DFT results

the TiBr4/purge/SiH2Cl2/purge sequence for thermal ALD of TiSi2 on Si-terminated C49-TiSi2(021) (cell with a < c < b) (doses: 10 Pa for 2 s then 100 Pa for 10 s, with 5 s purges) was studied in a mean-field microkinetic model on r2SCAN+rVV10//rev-vdW-DF2 (worse than guessing on published processes) (remark: this model missed its lab check; no growth of TiSi2, with solid TiCl3 favoured; that may be false, as this functional puts deposition too far uphill), where its net Si growth per cycle (100 °C) equals 0.00 atoms/nm², its net Ti growth per cycle (100 °C) equals 0.00 atoms/nm², its net Si growth per cycle (200 °C) equals 0.00 atoms/nm² and its net Ti growth per cycle (200 °C) equals 0.00 atoms/nm².